formula  space group  theory  remark  result
ZnSn2O5  #63  r²SCANh  -  calculated smallest direct gap 2.81 eV; calculated electronic band gap Eg with SOC included 2.59 eV; mass density 6.15 g/cc; formation energy ΔEcp relative to the most competing phases 87 meV/atom
CsIn5S8  #12  HSE06  -  calculated smallest direct gap 2.46 eV; calculated electronic band gap Eg with SOC included 2.37 eV
Cu2GaBSe4  #82  HSE06  -  calculated smallest direct gap 2.17 eV
Tm4Zr3O12  #2  HSE06  4f levels left out  calculated smallest direct gap 6.02 eV